Compound; Space group; Case; Method; Remark; Result
CoAuIn3; P3m1; Pb_In center (9-fold site), 1 in 18; DFT-r2SCAN; -; "unit cell dimension a 4.536 Å; unit cell dimension c 5.537 Å; ⟨d⟩ from the doped site to its 9 NNs 2.914 Å; per-atom volume change ΔV/V_0 1.000 %"
K2AlF6; -; slab model of the (10-10) surface, about 10 Å thick (on the ordered crystal's own axes); DFT-HSE06; -; electron work function 8.61 eV
VCr; Fd-3m; (111) facet, 16.6 Å film; DFT-HSE06; -; electronic DOS in a window of about ±0.2 eV centered on the Fermi energy 0.667 states/eV per atom
Sr2Ir4SnSb3; P-4m2; neutral Sb-on-Ir antisite (site 3 of 3), 30-atom cell; r²SCAN-L; -; electronic DOS in a window of about ±0.4 eV centered on the Fermi energy 0.553 states/eV per atom
UB2; P6/mmm; neutral O_i center, 36-atom cell; DFT-r2SCAN; -; electronic DOS in a window of about ±0.4 eV centered on the Fermi energy 0.925 states/eV per atom
Cs2BaI4; C2/m; neutral V_Cs center, 28-atom cell; DFT-r2SCAN; -; "average outward displacement of the defect's nearest neighbors 0.145 Å; maximum host-atom displacement Δr_max 0.377 Å"
La3IrPd2Sn3; P-62m; (10-10) facet, 19.6 Å film; r²SCAN+SOC; -; electronic DOS in a window of about ±0.2 eV centered on the Fermi energy 0.401 states/eV per atom
RhCu3; I4/mmm; -; DFT (LDA); -; calculated bandgap 0.00 eV
In7P2As4Sb; R3m; neutral V_In center (site 1 of 7), 42-atom cell; DFT (LDA); doubtful: the moment doesn't fit the electron count, so bands are partly filled on this k-mesh; "net μ_spin per cell 1.383 μB; largest on-site spin moment 0.414 μB"
CuIrS2; R-3m; (11-20) surface, 3.6 Å film; rev-vdW-DF2; -; electron work function 4.95 eV
BaGdAuSe3; Cmcm; -; optPBE-vdW; -; largest on-site spin moment 6.723 μB
Sc2Ti2BiSb; I4mm; neutral Sc_Bi center, 30-atom cell, from the pure elements; AM05; doubtful: it includes the strain energy of another functional's geometry; ΔE_f 2.83 eV